DFT results

* alpha-quartz SiO₂ (0001) [P3₂21], thickness t = 11.0 Å: DFT (PBE) calculated band gap Eg 3.64 eV [measured: bulk SiO2 (α-quartz, P3121): band gap = 8.9 eV]
* orthorhombic ZrTiW₁₂ intermetallic [Cmmm]: DFT (PBEsol) formation enthalpy 0.01 eV/atom
* monoclinic Sn₂PtS₃Se₃ [Cm]: rVV10 (remark: doubtful) average electron effective mass 0.59 m_0
* orthorhombic CuHg₃S₄ (copper mercury sulfide) [Pmm2]: DFT (PBEsol) mean density of states in a window of roughly ±0.4 eV centred on EF 0.373 states/eV per atom
* orthorhombic PtGe₂ (platinum germanide) [Pnnm], (010) face, thickness t = 15.5 Å: DFT (PBEsol) mean density of states in a window of roughly ±0.2 eV centred on EF 0.437 states/eV per atom
* orthorhombic WMoSe₄ (tungsten molybdenum selenide) [Pmma], 2D slab, 2L: DFT-LDA IP 5.39 eV
* monoclinic SiSn [C2/m]: GFN1-xTB (tight binding) cell volume per atom 27.4 Å³/atom
* tetragonal SnSiO₄ (110) [I4₁/amd], thickness t = 4.6 Å: rigid-ion Morse (force field) surface formation energy 2.10 J m⁻²
* hexagonal LaThRu₆B₄ (lanthanum thorium ruthenium boride) [P6/mmm]: DFT (PBEsol) mean density of states in a window of roughly ±0.4 eV centred on EF 0.691 states/eV per atom, polycrystalline shear modulus in the Voigt-Reuss-Hill approximation 104.8 GPa, E_Hill 274.4 GPa, C11 400.9 GPa, C12 178.2 GPa, C13 156.1 GPa
* cubic Co₅O₈ (cobalt oxide) [F4̄3m], copper-for-cobalt substitution (4-fold site), 1 in every 10 substituted: DFT-LDA (remark: doubtful: it includes the strain energy of another functional's geometry) substitution energy 0.53 eV
* monoclinic CsRbGe₂Cl₆ [Pm]: DFT (PBE) average electron effective mass 1.24 m_0
* monoclinic ReMo₃S₃Se₂Te₃ [Cm]: DFT (PBE) (remark: doubtful: it includes the strain energy of another functional's geometry) formation enthalpy -0.43 eV/atom
* monoclinic ScGaYAlN₄ [Pm]: r²SCAN+D3(BJ) (remark: doubtful: it includes the strain energy of another functional's geometry) formation enthalpy -1.44 eV/atom
* monoclinic SnGe₂O₆ [C2]: DFT (PBE) average bond length from Ge to its 4 closest atoms 1.771 Å
* monoclinic Cd₃Hg₃Se₂STe₃ [Cm]: r²SCAN+D4 cell volume per atom 31.3 Å³/atom
* hexagonal Rh₃Al intermetallic [P6₃/mmc], cadmium-for-aluminum substitution, 1 in every 6 substituted: DFT-LDA mean density of states in a window of roughly ±0.4 eV centred on EF 0.981 states/eV per atom